Relaxed structures from a DFT study of interstitial C near the interface of Al2O3 on 4H-SiC(0001)

They can include metastable forms and reference structures, such as a clean host or a free molecule. Learned potentials proposed many of the starting structures, and made any amorphous part.

A periodic cell (Al50C76H4O81Si75, charge +1, net moment 1 μB), relaxed in HSE06:
286
Lattice="11.0974 0 0 -0.4268 11.0892 0 0.2194 0.2714 24.2736" pbc="T T T"
C 8.156 0.789 0.138
C 10.302 3.069 0.233
C 7.291 3.738 0.232
C 4.258 4.43 0.196
C 6.461 6.648 0.243
C 0.416 8.199 0.226
C 5.565 9.62 0.198
C 0.034 0.081 0.306
C 5.15 1.508 0.335
C 3.405 7.504 0.283
C 8.66 8.905 0.261
C 2.565 10.468 0.293
C 2.194 2.326 0.387
C 1.266 5.221 0.375
C 9.435 5.969 0.442
Si 6.462 0.257 0.822
Si 8.583 2.511 0.809
Si 4.715 6.182 0.782
Si 6.873 8.393 0.806
Si 0.437 1.83 0.898
Si 5.584 3.26 0.861
Si 7.707 5.44 0.921
Si 1.68 7.001 0.878
Si 3.898 9.198 0.916
Si 0.851 9.89 0.904
Si 8.977 10.672 0.872
Si 3.467 1.062 1.004
Si 2.612 4.044 1.018
Si 9.89 7.69 1.002
Si 10.681 4.728 1.063
C 6.443 0.286 2.741
C 8.575 2.51 2.741
C 4.71 6.214 2.72
C 6.882 8.429 2.727
C 3.446 1.048 2.847
C 0.466 1.793 2.794
C 5.577 3.258 2.767
C 7.707 5.46 2.805
C 1.724 6.955 2.785
C 3.864 9.194 2.79
C 0.888 9.915 2.794
C 8.996 10.657 2.771
C 2.592 4.014 2.865
C 10.693 4.729 2.896
C 9.856 7.696 2.856
Si 1.73 0.548 3.434
Si 9.844 1.292 3.407
Si 6.867 2.017 3.378
Si 3.887 2.778 3.45
Si 8.971 4.223 3.443
Si 5.992 4.984 3.4
Si 3.021 5.748 3.427
Si 8.134 7.193 3.417
Si 5.16 7.937 3.366
Si 2.16 8.679 3.42
Si 10.272 9.431 3.43
Si 7.29 10.153 3.391
Si 4.318 10.9 3.427
Si 0.884 3.5 3.474
Si 0.034 6.467 3.469
C 1.732 0.545 5.326
C 9.846 1.29 5.311
C 6.856 2.017 5.289
C 3.875 2.766 5.335
C 8.981 4.232 5.33
C 5.994 4.982 5.3
C 3.017 5.731 5.322
C 0.029 6.461 5.346
C 8.132 7.2 5.31
C 5.151 7.938 5.277
C 2.16 8.676 5.314
C 10.27 9.429 5.319
C 7.281 10.153 5.294
C 4.297 10.897 5.317
C 0.886 3.498 5.351
Si 6.429 0.295 5.927
Si 3.44 1.039 5.942
Si 8.554 2.509 5.936
Si 5.588 3.255 5.931
Si 2.594 4 5.949
Si 7.703 5.474 5.928
Si 4.726 6.219 5.927
Si 9.839 7.7 5.935
Si 6.851 8.431 5.922
Si 3.871 9.166 5.925
Si 0.88 9.906 5.939
Si 8.984 10.655 5.93
Si 0.455 1.774 5.954
Si 10.693 4.731 5.953
Si 1.735 6.954 5.95
C 6.411 0.289 7.821
C 3.432 1.038 7.838
C 0.458 1.773 7.847
C 8.546 2.507 7.827
C 5.588 3.254 7.824
C 2.594 3.996 7.839
C 10.694 4.729 7.838
C 7.713 5.478 7.81
C 4.728 6.216 7.815
C 1.729 6.945 7.835
C 9.839 7.701 7.816
C 6.846 8.429 7.811
C 3.861 9.163 7.821
C 0.879 9.897 7.826
C 8.978 10.655 7.82
Si 5.141 1.531 8.45
Si 10.253 2.998 8.447
Si 4.309 4.491 8.439
Si 9.416 5.981 8.447
Si 3.437 7.434 8.447
Si 8.549 8.924 8.442
Si 10.695 11.126 8.445
Si 8.106 0.781 8.451
Si 2.166 2.28 8.475
Si 7.292 3.77 8.457
Si 1.307 5.22 8.463
Si 6.439 6.701 8.452
Si 0.446 8.173 8.462
Si 5.567 9.647 8.458
Si 2.58 10.395 8.451
C 10.232 2.988 10.331
C 4.321 4.487 10.325
C 9.436 5.999 10.322
C 6.452 6.693 10.338
C 3.423 7.416 10.34
C 8.54 8.93 10.323
C 10.694 11.114 10.331
C 8.064 0.77 10.352
C 5.118 1.541 10.355
C 2.166 2.298 10.427
C 7.302 3.791 10.369
C 1.31 5.206 10.364
C 0.45 8.165 10.368
C 5.547 9.628 10.362
C 2.573 10.394 10.361
Si 3.414 1.027 10.936
Si 0.422 1.763 10.911
Si 8.514 2.493 10.906
Si 5.604 3.273 10.916
Si 10.676 4.73 10.935
Si 4.751 6.215 10.933
Si 3.842 9.121 10.935
Si 8.954 10.65 10.898
Si 6.342 0.26 10.997
Si 2.633 4.052 10.983
Si 7.771 5.533 11.031
Si 1.72 6.918 10.968
Si 9.822 7.721 10.971
Si 6.844 8.406 10.995
Si 0.866 9.88 10.977
H 0.405 1.691 12.382
H 4.744 6.215 12.422
O 10.623 4.707 12.523
O 9.021 10.731 12.536
O 6.022 0.239 12.608
O 8.396 2.414 12.565
O 5.66 3.254 12.587
O 2.889 4.261 12.634
O 1.795 6.9 12.64
O 9.699 7.914 12.631
O 6.865 8.264 12.597
O 3.7 9.123 12.6
O 0.864 9.713 12.639
O 3.345 0.803 12.721
O 8.017 5.696 12.668
Al 4.225 10.613 13.495
Al 8.064 7.42 13.568
Al 9.515 1.087 13.711
Al 4.258 3.31 13.724
Al 9.398 4.235 13.67
Al 2.033 8.476 13.653
Al 10.013 9.463 13.675
C 3.068 1.725 13.777
Al 6.994 2.5 13.847
Al 2.546 5.537 13.922
O 10.293 2.665 14.09
O 1.873 1.474 14.427
O 10.35 11.12 14.441
O 7.958 1.073 14.619
O 7.845 3.871 14.616
O 8.607 8.919 14.623
O 2.733 10.046 14.616
O 2.833 7.154 14.744
O 5.441 2.347 14.795
O 4.021 4.69 14.818
O 0.442 8.882 14.824
Al 0.933 10.73 14.818
Al 0.662 2.817 14.968
O 1.324 4.513 14.955
O 9.85 5.295 15.072
O 5.11 10.612 15.172
O 7.632 6.819 15.259
Al 8.016 5.181 15.794
Al 6.715 11.23 15.811
Al 0.214 5.486 16.011
Al 3.812 9.677 16.125
Al 4.835 1.44 16.19
Al 8.127 8.392 16.247
Al 4.523 4.478 16.496
Al 2.858 7.213 16.508
O 11.054 2.413 16.577
O 0.997 6.92 16.622
O 0.598 10.757 16.622
Al 0.362 8.62 16.687
O 6.31 4.421 16.837
O 4.542 8.07 16.827
O 2.309 8.929 16.892
O 7.352 10.024 16.906
O 6.442 1.383 16.97
O 3.45 11.226 16.991
O 4.059 2.82 17.093
O 9.688 8.457 17.171
O 8.984 5.117 17.346
O 3.298 5.604 17.324
Al 0.248 1.01 17.615
O 0.431 4.705 17.653
O 7.285 7.458 17.724
Al 6.896 2.957 17.752
Al 10.105 3.598 17.753
Al 1.928 10.509 17.855
O 8.595 2.667 18.1
Al 5.629 7.814 18.231
O 1.872 1.145 18.398
Al 8.67 6.531 18.383
Al 1.943 5.183 18.468
O 9.666 11.221 18.538
Al 3.333 2.128 18.556
O 0.568 9.087 18.62
Al 7.116 10.345 18.696
O 5.536 9.517 18.902
Al 9.888 9.127 19.016
O 10.73 2.553 19.16
O 2.442 3.567 19.228
O 2.689 10.035 19.348
Al 9.172 1.462 19.407
O 6.179 3.483 19.39
O 7.407 0.845 19.549
O 4.628 1.206 19.487
O 5.357 6.491 19.535
O 9.826 7.287 19.461
O 8.17 9.323 19.625
O 1.7 6.456 19.709
Al 4.3 10.483 19.71
O 8.14 5.545 19.767
Al 1.778 8.451 19.846
Al 6.484 5.153 19.962
Al 1.067 2.828 20.116
Al 5.908 2.085 20.493
O 3.385 8.169 20.61
Al 9.425 6.311 20.949
O 10.192 9.733 20.955
O 1.528 1.366 21.07
Al 4.411 6.917 21.088
O 9.629 1.202 21.207
O 0.672 4.171 21.181
Al 1.492 5.816 21.448
Al 8.508 9.201 21.427
Al 11.153 0.282 21.517
O 1.356 9.098 21.531
O 4.498 10.35 21.469
O 4.414 2.566 21.629
O 3.413 5.486 21.621
O 8.268 7.415 21.729
O 7.2 2.354 21.81
O 6.451 5.166 21.794
O 11.018 6.848 21.759
O 5.719 7.898 21.877
O 9.244 4.701 22.023
O 7.264 10.382 21.979
Al 3.013 9.338 22.069
Al 2.989 1.443 22.159
Al 8.261 0.962 22.393
Al 7.652 3.973 22.541
Al 5.749 9.617 22.509
Al 3.923 4.076 22.641
Al 6.874 6.801 22.59
Al -0.011 8.526 22.557
Al 10.834 4.198 22.74
O 3.504 8.041 23.141
O 9.354 9.149 23.136
O 2.739 10.96 23.068
O 0.359 0.343 23.168
O 2.601 2.814 23.206
O 1.218 5.244 23.233
H 5.345 1.775 23.515
H 9.705 6.283 23.628

A periodic cell (Al50C76H4O81Si75), relaxed in HSE06:
286
Lattice="11.0974 0 0 -0.4268 11.0892 0 0.2194 0.2714 24.2736" pbc="T T T"
C 8.15 0.781 0.132
C 10.299 3.062 0.223
C 7.287 3.73 0.221
C 4.255 4.421 0.186
C 6.457 6.639 0.234
C 0.41 8.188 0.222
C 5.56 9.611 0.189
C 0.029 0.073 0.292
C 5.148 1.499 0.324
C 3.4 7.499 0.269
C 8.655 8.895 0.255
C 2.558 10.463 0.275
C 2.188 2.319 0.375
C 1.263 5.214 0.367
C 9.433 5.96 0.434
Si 6.459 0.248 0.814
Si 8.581 2.503 0.798
Si 4.711 6.174 0.771
Si 6.869 8.384 0.796
Si 0.434 1.822 0.888
Si 5.581 3.251 0.85
Si 7.705 5.431 0.91
Si 1.678 6.993 0.87
Si 3.893 9.191 0.902
Si 0.847 9.882 0.891
Si 8.975 10.664 0.862
Si 3.463 1.054 0.989
Si 2.609 4.035 1.008
Si 9.887 7.68 0.997
Si 10.68 4.719 1.056
C 6.448 0.275 2.731
C 8.58 2.5 2.73
C 4.713 6.204 2.708
C 6.886 8.418 2.715
C 3.45 1.037 2.832
C 0.47 1.782 2.782
C 5.581 3.247 2.755
C 7.712 5.449 2.794
C 1.729 6.944 2.776
C 9.86 7.684 2.849
C 3.867 9.183 2.777
C 0.893 9.904 2.781
C 9.002 10.646 2.759
C 2.596 4.003 2.853
C 10.698 4.718 2.887
Si 1.735 0.536 3.424
Si 9.85 1.281 3.398
Si 6.873 2.006 3.368
Si 3.893 2.767 3.438
Si 8.977 4.212 3.435
Si 5.997 4.974 3.389
Si 3.026 5.737 3.419
Si 8.14 7.182 3.409
Si 5.165 7.926 3.357
Si 2.165 8.668 3.412
Si 10.279 9.419 3.421
Si 7.296 10.14 3.38
Si 4.322 10.889 3.414
Si 0.89 3.488 3.466
Si 0.041 6.454 3.463
C 1.744 0.531 5.312
C 9.858 1.276 5.298
C 6.869 2.005 5.276
C 3.888 2.752 5.32
C 0.898 3.483 5.34
C 8.994 4.22 5.32
C 6.006 4.971 5.286
C 3.03 5.717 5.312
C 0.043 6.445 5.338
C 8.145 7.186 5.298
C 5.163 7.923 5.266
C 2.172 8.661 5.304
C 10.285 9.414 5.306
C 7.296 10.137 5.279
C 4.31 10.882 5.3
Si 6.445 0.279 5.911
Si 3.456 1.024 5.931
Si 0.468 1.758 5.946
Si 8.569 2.496 5.928
Si 5.6 3.244 5.92
Si 2.608 3.985 5.942
Si 7.716 5.461 5.92
Si 4.739 6.205 5.921
Si 1.749 6.939 5.947
Si 9.854 7.685 5.928
Si 6.865 8.416 5.913
Si 3.884 9.153 5.916
Si 0.895 9.892 5.933
Si 9 10.639 5.919
Si 10.707 4.715 5.95
C 6.437 0.27 7.793
C 3.458 1.021 7.815
C 0.478 1.754 7.834
C 8.569 2.493 7.815
C 5.607 3.244 7.805
C 2.612 3.975 7.826
C 10.715 4.711 7.834
C 7.733 5.464 7.799
C 4.745 6.199 7.808
C 1.75 6.925 7.83
C 9.86 7.685 7.805
C 6.866 8.41 7.799
C 3.881 9.148 7.807
C 0.901 9.88 7.816
C 9.002 10.635 7.803
Si 8.131 0.762 8.432
Si 5.174 1.514 8.429
Si 10.278 2.978 8.448
Si 7.312 3.754 8.445
Si 4.322 4.471 8.437
Si 9.437 5.965 8.441
Si 6.457 6.683 8.447
Si 3.46 7.422 8.443
Si 8.57 8.908 8.434
Si 5.588 9.633 8.445
Si 2.604 10.386 8.448
Si 10.719 11.108 8.441
Si 2.192 2.253 8.468
Si 1.332 5.196 8.466
Si 0.468 8.155 8.457
C 8.105 0.75 10.317
C 5.18 1.525 10.301
C 10.265 2.964 10.337
C 4.328 4.463 10.326
C 9.461 5.983 10.311
C 6.47 6.67 10.333
C 3.452 7.405 10.332
C 8.565 8.913 10.312
C 5.575 9.612 10.341
C 2.604 10.388 10.344
C 10.724 11.093 10.327
C 2.205 2.254 10.39
C 7.326 3.777 10.35
C 1.341 5.173 10.373
C 0.478 8.139 10.358
Si 0.474 1.738 10.915
Si 8.534 2.469 10.888
Si 5.626 3.247 10.901
Si 10.699 4.712 10.937
Si 4.764 6.191 10.93
Si 3.867 9.122 10.928
Si 8.983 10.636 10.89
Si 6.392 0.246 10.978
Si 3.5 1.019 10.977
Si 2.647 3.978 10.988
Si 7.795 5.512 11.016
Si 1.755 6.892 10.962
Si 9.848 7.707 10.966
Si 6.865 8.39 10.982
Si 0.906 9.86 10.964
H 0.494 1.684 12.397
H 4.737 6.18 12.419
O 8.367 2.38 12.533
O 10.624 4.718 12.523
O 9.034 10.728 12.525
O 6.15 0.197 12.589
O 3.645 1.016 12.628
O 5.652 3.257 12.56
O 1.855 6.862 12.629
O 9.716 7.905 12.623
O 6.887 8.234 12.579
O 3.722 9.165 12.585
O 0.888 9.671 12.616
O 2.845 4.045 12.679
O 8.054 5.667 12.659
Al 4.205 10.748 13.421
Al 9.332 4.306 13.638
Al 8.083 7.424 13.572
Al 2.075 8.488 13.642
Al 9.503 1.093 13.717
Al 4.208 3.151 13.693
Al 10.039 9.467 13.673
Al 6.989 2.492 13.807
Al 2.544 5.498 13.942
O 10.2 2.716 14.072
O 10.354 11.13 14.424
O 7.957 1.084 14.632
O 7.791 3.892 14.588
O 8.63 8.905 14.62
O 2.73 10.023 14.6
O 5.443 2.284 14.708
O 2.82 7.143 14.749
O 4.009 4.629 14.769
O 0.425 8.89 14.834
C 1.936 1.574 14.853
O 3.148 1.932 14.949
Al 0.929 10.73 14.892
Al 0.521 2.963 14.999
O 1.249 4.641 14.967
O 9.785 5.348 15.057
O 7.574 6.84 15.248
O 5.046 10.688 15.163
Al 7.076 0.193 15.808
Al 7.927 5.189 15.787
Al 0.132 5.569 16.021
Al 4.709 1.439 16.104
Al 3.775 9.706 16.103
Al 8.087 8.413 16.234
Al 4.488 4.493 16.461
Al 2.817 7.239 16.505
O 10.892 2.449 16.605
O 0.955 6.961 16.663
Al 0.319 8.657 16.703
O 0.485 10.689 16.697
O 6.285 4.464 16.804
O 4.507 8.091 16.819
O 6.353 1.408 16.945
O 2.278 8.952 16.91
O 7.302 10.049 16.887
O 3.409 11.22 17.043
O 4.127 2.863 17.157
O 9.636 8.458 17.189
O 8.936 5.149 17.33
O 3.258 5.617 17.297
Al 0.165 1.019 17.586
O 0.367 4.733 17.648
Al 6.798 2.967 17.723
O 7.243 7.479 17.719
Al 10.02 3.631 17.77
Al 1.884 10.524 17.876
O 8.499 2.706 18.128
Al 5.588 7.831 18.217
O 1.81 1.191 18.356
Al 1.897 5.196 18.437
Al 8.629 6.556 18.372
Al 3.309 2.143 18.539
O 9.591 11.264 18.546
O 0.525 9.072 18.652
Al 7.083 10.359 18.684
O 5.501 9.528 18.9
Al 9.851 9.119 19.025
O 10.643 2.613 19.199
O 2.398 3.583 19.206
Al 9.11 1.504 19.413
O 6.127 3.494 19.386
O 2.622 10.069 19.392
O 4.576 1.212 19.504
O 5.329 6.497 19.525
O 9.787 7.289 19.467
O 7.345 0.853 19.566
O 8.133 9.333 19.624
O 1.675 6.455 19.706
Al 4.256 10.495 19.695
O 8.107 5.555 19.759
Al 1.743 8.447 19.848
Al 6.451 5.154 19.948
Al 1.027 2.836 20.087
Al 5.89 2.076 20.471
O 3.364 8.174 20.588
Al 9.395 6.305 20.941
O 10.166 9.741 20.947
O 1.496 1.374 21.051
Al 4.388 6.921 21.07
O 9.592 1.206 21.212
O 0.663 4.169 21.183
Al 1.475 5.81 21.435
Al 8.488 9.203 21.421
Al 11.12 0.292 21.503
O 1.333 9.07 21.542
O 4.482 10.345 21.458
O 4.398 2.569 21.628
O 3.398 5.49 21.617
O 8.248 7.416 21.729
O 7.176 2.354 21.807
O 6.43 5.164 21.787
O 10.991 6.835 21.757
O 5.698 7.892 21.869
O 9.225 4.696 22.015
O 7.246 10.377 21.984
Al 2.965 1.448 22.133
Al 2.995 9.341 22.051
Al 8.234 0.961 22.39
Al 7.633 3.97 22.527
Al 5.728 9.61 22.497
Al 3.911 4.074 22.628
Al 6.853 6.795 22.579
Al -0.029 8.508 22.558
Al 10.82 4.199 22.73
O 3.495 8.047 23.13
O 9.347 9.141 23.131
O 2.721 10.964 23.05
O 0.352 0.34 23.154
O 2.583 2.813 23.196
O 1.207 5.246 23.227
H 5.342 1.767 23.504
H 9.705 6.275 23.62

A periodic cell (Al50C76H4O81Si75, net moment 2 μB), relaxed in HSE06:
286
Lattice="11.0974 0 0 -0.4268 11.0892 0 0.2194 0.2714 24.2736" pbc="T T T"
C 8.15 0.784 0.133
C 10.299 3.067 0.224
C 7.287 3.733 0.221
C 4.254 4.424 0.186
C 6.457 6.642 0.233
C 0.411 8.192 0.22
C 5.559 9.614 0.19
C 0.03 0.076 0.291
C 5.148 1.502 0.324
C 3.399 7.502 0.271
C 8.655 8.899 0.254
C 2.558 10.467 0.276
C 2.187 2.323 0.376
C 1.263 5.22 0.372
C 9.434 5.963 0.434
Si 6.459 0.251 0.814
Si 8.581 2.507 0.798
Si 4.711 6.177 0.771
Si 6.869 8.387 0.796
Si 0.433 1.825 0.887
Si 5.581 3.255 0.85
Si 7.705 5.434 0.91
Si 1.678 6.998 0.873
Si 3.893 9.195 0.904
Si 0.848 9.885 0.892
Si 8.975 10.667 0.861
Si 3.464 1.058 0.989
Si 2.609 4.039 1.01
Si 9.887 7.684 0.996
Si 10.681 4.723 1.059
C 6.448 0.278 2.731
C 8.58 2.503 2.729
C 4.713 6.207 2.708
C 6.887 8.42 2.715
C 3.451 1.04 2.832
C 0.471 1.784 2.782
C 5.582 3.25 2.755
C 7.712 5.452 2.794
C 1.73 6.947 2.778
C 9.861 7.687 2.848
C 3.868 9.186 2.778
C 0.894 9.907 2.781
C 9.003 10.649 2.758
C 2.597 4.006 2.854
C 10.698 4.721 2.889
Si 1.736 0.539 3.423
Si 9.851 1.283 3.397
Si 6.873 2.009 3.368
Si 3.893 2.769 3.439
Si 8.977 4.215 3.435
Si 5.998 4.977 3.389
Si 3.027 5.74 3.42
Si 8.141 7.184 3.409
Si 5.166 7.929 3.357
Si 2.166 8.671 3.413
Si 10.28 9.421 3.421
Si 7.297 10.142 3.379
Si 4.323 10.891 3.415
Si 0.891 3.49 3.466
Si 0.041 6.458 3.464
C 1.746 0.533 5.312
C 9.859 1.278 5.297
C 6.87 2.007 5.275
C 3.889 2.754 5.32
C 0.899 3.485 5.34
C 8.995 4.222 5.319
C 6.007 4.974 5.286
C 3.031 5.719 5.312
C 0.044 6.448 5.338
C 8.146 7.188 5.298
C 5.164 7.925 5.266
C 2.173 8.663 5.304
C 10.286 9.416 5.306
C 7.298 10.139 5.277
C 4.311 10.884 5.3
Si 6.447 0.281 5.91
Si 3.457 1.025 5.931
Si 0.469 1.76 5.945
Si 8.57 2.498 5.926
Si 5.602 3.247 5.919
Si 2.609 3.987 5.942
Si 10.709 4.718 5.949
Si 7.718 5.463 5.92
Si 4.74 6.207 5.922
Si 1.751 6.941 5.947
Si 9.855 7.687 5.928
Si 6.866 8.417 5.913
Si 3.885 9.155 5.917
Si 0.897 9.894 5.933
Si 9.001 10.64 5.918
C 6.44 0.27 7.791
C 3.46 1.022 7.814
C 0.479 1.755 7.831
C 8.571 2.494 7.812
C 5.61 3.246 7.804
C 2.613 3.976 7.826
C 10.716 4.713 7.832
C 7.735 5.465 7.799
C 4.746 6.2 7.809
C 1.752 6.926 7.831
C 9.861 7.686 7.805
C 6.867 8.411 7.798
C 3.882 9.149 7.808
C 0.903 9.881 7.817
C 9.004 10.636 7.801
Si 8.134 0.764 8.429
Si 5.177 1.515 8.424
Si 10.28 2.979 8.444
Si 7.314 3.755 8.445
Si 4.324 4.471 8.438
Si 9.438 5.966 8.44
Si 6.458 6.683 8.447
Si 3.461 7.423 8.445
Si 8.571 8.908 8.432
Si 5.589 9.633 8.445
Si 10.72 11.109 8.438
Si 2.193 2.253 8.466
Si 1.333 5.197 8.465
Si 0.47 8.156 8.457
Si 2.606 10.387 8.45
C 8.11 0.751 10.315
C 5.186 1.524 10.293
C 10.268 2.965 10.329
C 4.331 4.461 10.327
C 9.462 5.983 10.31
C 6.471 6.669 10.332
C 3.453 7.406 10.337
C 8.565 8.912 10.309
C 5.576 9.612 10.341
C 2.607 10.391 10.35
C 10.725 11.092 10.322
C 2.206 2.252 10.387
C 7.331 3.776 10.352
C 1.342 5.173 10.371
C 0.48 8.141 10.358
Si 0.473 1.738 10.913
Si 8.542 2.47 10.886
Si 5.631 3.245 10.9
Si 10.701 4.71 10.935
Si 4.766 6.19 10.932
Si 3.868 9.123 10.933
Si 8.986 10.634 10.885
Si 6.398 0.246 10.97
Si 3.507 1.026 10.972
Si 2.646 3.976 10.986
Si 7.797 5.512 11.018
Si 1.754 6.891 10.962
Si 9.849 7.705 10.962
Si 6.865 8.39 10.981
Si 0.906 9.863 10.963
H 0.475 1.682 12.391
H 4.74 6.177 12.421
O 8.394 2.38 12.536
O 10.625 4.708 12.521
O 9.036 10.72 12.521
O 6.17 0.197 12.582
O 3.685 1.048 12.622
O 5.662 3.236 12.56
O 1.847 6.858 12.628
O 9.714 7.9 12.619
O 6.886 8.234 12.578
O 3.72 9.172 12.594
O 0.881 9.676 12.617
O 2.843 4.03 12.672
O 8.051 5.669 12.659
Al 4.227 10.756 13.414
Al 9.354 4.284 13.648
Al 8.077 7.414 13.568
Al 2.064 8.473 13.637
Al 9.506 1.089 13.705
Al 4.198 3.058 13.666
Al 10.028 9.456 13.66
Al 7 2.484 13.806
Al 2.552 5.45 13.95
O 10.23 2.693 14.085
O 10.358 11.126 14.416
O 7.966 1.073 14.629
O 7.808 3.88 14.588
O 8.625 8.902 14.615
O 2.691 10.06 14.593
O 5.468 2.248 14.711
O 2.819 7.119 14.745
O 4.004 4.57 14.763
O 0.417 8.872 14.821
C 1.96 1.621 14.896
O 3.194 1.947 14.935
Al 0.912 10.71 14.859
O 1.252 4.582 14.994
Al 0.497 2.915 15.089
O 9.794 5.333 15.062
O 5.051 10.639 15.137
O 7.579 6.832 15.247
Al 7.061 0.188 15.795
Al 7.932 5.181 15.786
Al 0.138 5.548 16.029
Al 4.698 1.48 16.132
Al 3.771 9.708 16.089
Al 8.083 8.414 16.23
Al 4.487 4.49 16.456
Al 2.818 7.233 16.501
O 10.82 2.445 16.648
O 0.956 6.95 16.657
Al 0.318 8.647 16.695
O 0.492 10.68 16.668
O 6.285 4.458 16.796
O 4.502 8.088 16.815
O 2.276 8.948 16.89
O 7.298 10.051 16.882
O 6.347 1.398 16.95
O 3.412 11.223 17.026
O 4.138 2.878 17.196
O 9.635 8.46 17.184
O 8.93 5.153 17.335
O 3.255 5.613 17.294
Al 0.17 1 17.564
Al 6.784 2.963 17.73
O 0.361 4.725 17.658
O 7.239 7.484 17.716
Al 9.995 3.641 17.808
Al 1.888 10.523 17.858
O 8.477 2.712 18.152
Al 5.584 7.832 18.213
O 1.801 1.181 18.351
Al 1.893 5.196 18.44
Al 8.623 6.561 18.372
O 9.601 11.272 18.549
Al 3.292 2.145 18.556
O 0.526 9.075 18.64
Al 7.077 10.362 18.678
O 5.498 9.527 18.898
Al 9.852 9.122 19.021
O 10.612 2.645 19.244
O 2.382 3.582 19.215
Al 9.107 1.507 19.421
O 6.116 3.497 19.392
O 2.628 10.06 19.371
O 4.566 1.21 19.509
O 5.326 6.498 19.523
O 9.786 7.293 19.464
O 7.338 0.849 19.571
O 8.134 9.34 19.619
O 1.675 6.46 19.705
Al 4.256 10.494 19.695
O 8.103 5.561 19.76
Al 1.744 8.452 19.843
Al 6.448 5.156 19.95
Al 1.009 2.849 20.104
Al 5.885 2.076 20.474
O 3.36 8.175 20.593
Al 9.394 6.312 20.94
O 10.166 9.739 20.945
O 1.491 1.38 21.051
Al 4.387 6.923 21.069
O 9.587 1.195 21.219
O 0.664 4.184 21.195
Al 1.476 5.82 21.439
Al 8.485 9.207 21.418
Al 11.119 0.291 21.503
O 1.333 9.084 21.537
O 4.479 10.344 21.457
O 4.394 2.571 21.63
O 3.397 5.494 21.618
O 8.246 7.421 21.727
O 7.174 2.356 21.808
O 6.428 5.167 21.788
O 10.99 6.844 21.755
O 5.695 7.893 21.869
O 9.222 4.704 22.016
O 7.241 10.376 21.985
Al 2.961 1.453 22.135
Al 2.993 9.343 22.054
Al 8.228 0.96 22.393
Al 7.632 3.973 22.527
Al 5.725 9.611 22.497
Al 3.91 4.078 22.628
Al 6.853 6.798 22.579
Al -0.03 8.519 22.554
Al 10.817 4.214 22.736
O 3.493 8.051 23.132
O 9.345 9.146 23.129
O 2.723 10.968 23.052
O 0.359 0.336 23.153
O 2.58 2.819 23.197
O 1.206 5.259 23.233
H 5.341 1.77 23.505
H 9.706 6.28 23.62
